First-principles data

At the PBEsol level, Ta2Cr2MoFe in C2/m shows a mean interatomic distance between chromium and its 6 nearest neighbouring atoms of 2.451 angstrom and a mean interatomic distance between molybdenum and its 6 nearest neighbouring atoms of 2.457 angstrom.
According to PBEsol, monoclinic Cr3Mn2RbS8 in Cm, no. 8 has a mean interatomic distance between chromium and its 6 nearest neighbouring atoms of 2.375 angstrom and a mean interatomic distance between manganese and its 6 nearest neighbouring atoms of 2.339 angstrom.